Within PBEsol, A-type O₃Y₂ [P3̄m1] is found to have a formation energy of -3.61 eV/atom. Experimentally, O3Y2 (Ia-3) has a formation enthalpy of -1905.3 kJ/mol (298 K).
Within PBEsol, Sc2GaAlN4 [Imm2] is found to have a calculated smallest direct gap of 0.654 eV.
Within MACE-MPA-0 (machine-learned potential), B₂MgO₆Sr₂ [C2/m] (ε_biax = -0.75% in the (010) plane) is found to have an energy relative to the unstrained cell of 0.846 meV/atom and a mean in-plane stress, positive in tension of -1.589 GPa.
HgS₂Sc₂Te₂ [R3m] was studied in PBE+D3(BJ), where its lattice constant a equals 4.113 Å, its lattice constant c equals 40.49 Å, its density equals 5.121 g/cm³ and its mean distance to the nearest neighbour equals 2.623 Å.